DFT results

Zr$_2$Li$_3$Ga in Fmmm, orthorhombic was studied in MACE-MPA-0 (machine-learned potential), where its K$_0$ equals 59 GPa.
Within DFT-r2SCAN, YCoC in P4$_2$/mmc, tetragonal is found to have a K$_0$ of 127 GPa.
Hf3Mn4Al in R-3m was studied in DFT-r2SCAN, where its K$_0$ equals 125 GPa.
Within MACE-MPA-0 (machine-learned potential), SbScO$_3$ in R3m, rhombohedral is found to have a K$_0$ of 84 GPa.